Q: What does the study of a defect (r²SCAN+rVV10, against HSE06's band edges, with one trapped carrier's self-interaction removed) give for the Sb_Te defect in monoclinic TaTeCl9 (C2/c)?
A: The energy of formation of the defect with the Fermi energy at the gap centre, in the growth limit that favours it is 0.74 eV.

Task: estimate the the study of a defect (r²SCAN+rVV10, against HSE06's band edges) result for the H_i defect in rhombohedral In4CdSb4Se (R3m).
Answer: energy of formation of the defect with the Fermi energy at the gap centre, in the growth limit that favours it 1.53 eV

Q: What does the study of a defect (r²SCAN, against HSE06's band edges) give for interstitial Cu in AlF3 (Cmcm)?
A: The energy of formation of the defect with the Fermi energy at the gap centre, in the growth limit that favours it is 2.10 eV and the ΔE_f of the interstitial (E_F at mid-gap, μ of the pure element) is 2.10 eV.

Task: estimate the the study of a defect (r²SCAN, against HSE06's band edges, with one trapped carrier's self-interaction removed) result for the Ca_Sn defect in orthorhombic SnZrO4 (Cmmm).
Answer: energy of formation of the defect with the Fermi energy at the gap centre, in the growth limit that favours it 1.90 eV

Q: What does the study of a defect (r²SCAN, against HSE06's band edges) give for the P_O defect in rhombohedral aluminium monoxycarbide (R-3m)?
A: The energy of formation of the defect with the Fermi energy at the gap centre, in the growth limit that favours it is 2.14 eV and the mid-gap defect formation energy minimised over sites and allowed chemical potentials is 2.14 eV.

Task: estimate the the study of a defect (r²SCAN, against HSE06's band edges, with one trapped carrier's self-interaction removed) result for the H_i defect in orthorhombic barium titanium oxide (Amm2).
Answer: energy of formation of the defect with the Fermi energy at the gap centre, in the growth limit that favours it 0.48 eV

Q: What does the study of a defect (r²SCAN, against HSE06's band edges, with one trapped carrier's self-interaction removed) give for the Li_i defect in monoclinic Hf3Ca2O8 (C2/m)?
A: The energy of formation of the defect with the Fermi energy at the gap centre, in the growth limit that favours it is -1.14 eV and the ΔE_f of the interstitial (E_F at mid-gap, μ of the pure element) is -1.62 eV.

Q: What does the study of a defect (r²SCAN, against HSE06's band edges) give for Sn on N's site in Mg8ZnN6 (P63/mcm)?
A: The energy of formation of the defect with the Fermi energy at the gap centre, in the growth limit that favours it is 5.19 eV.

Q: What does the study of a defect (r²SCAN, against HSE06's band edges) give for interstitial Pd in MgZnS2 (P-4m2)?
A: The energy of formation of the defect with the Fermi energy at the gap centre, in the growth limit that favours it is 1.60 eV and the ΔE_f of the interstitial (E_F at mid-gap, μ of the pure element) is 1.47 eV.

Task: estimate the the study of a defect (r²SCAN, against HSE06's band edges, with one trapped carrier's self-interaction removed) result for the Li_i defect in tetragonal dizinc titanate.
Answer: energy of formation of the defect with the Fermi energy at the gap centre, in the growth limit that favours it 0.54 eV and ΔE_f of the interstitial (E_F at mid-gap, μ of the pure element) -1.53 eV

Task: estimate the the study of a defect (r²SCAN+rVV10, against HSE06's band edges) result for the H_i defect in tetragonal BiGa2P (I-42d).
Answer: energy of formation of the defect with the Fermi energy at the gap centre, in the growth limit that favours it 1.80 eV

Task: estimate the the study of a defect (r²SCAN, against HSE06's band edges) result for the Ni_Cu defect in cubic copper vanadium telluride (P-43m).
Answer: energy of formation of the defect with the Fermi energy at the gap centre, in the growth limit that favours it 0.30 eV